First-principles data

With ωB97M-V/C-PCM//B3LYP-D4, we obtain for Si(CH3)2F–OSiH3 + H3PO4 (aqueous Si–O cleavage, low-k organosilicate cluster model) (3 extra explicit H2O, [etchant] = 1 M, associative pathway) (remark: this method missed its lab check; in ωB97M-V/SMD it lies below a neighboring minimum, so is no barrier from that side) a relative Gibbs energy of TS1 (Si-O formation, 25 °C, separated reactants taken as zero) of 87.6 kJ/mol.

Calculations on the aqueous cleavage of the Si-Br bond of Si(SiH3)3-Br (a cluster model of silicon after a halogen's etch) by water (3 further explicit waters, in pure water, associative path) with ωB97M-V/C-PCM//B3LYP-D4 (remark: this method missed its lab check; no saddle was found, so a constrained structure stands in for it) yield a relative Gibbs energy of TS1 (Si-O formation, 25 °C, separated reactants taken as zero) of 27.6 kJ/mol.

Calculations on Ge–Si bond cleavage in GeF3-SiH3 (a cluster model of SiGe) by HF2⁻ in aqueous solution (3 extra explicit H2O, [etchant] = 1 M, associative pathway) with ωB97M-V/C-PCM//B3LYP-D4 (remark: this method missed its lab check; no saddle was found, so a constrained structure stands in for it) yield a relative Gibbs energy of TS1 (Ge-F formation, 25 °C, separated reactants taken as zero) of 31.7 kJ/mol.

With PBE0-D3(BJ)/SMD//B3LYP-D4, we obtain for the water-induced splitting of the Si–N linkage of Si(OH)3-N(SiH3)2 (a molecular model of silicon nitride) in aqueous media (associative reaction in pure water with 3 more waters included explicitly) (remark: this method missed its lab check; in ωB97M-V/SMD it lies below a neighboring minimum, so is no barrier from that side) a free energy of activation from the separated reactants to the first transition state at 25 °C (Si–O bond formation with 2 hydrogen transfers) of 88.6 kJ/mol.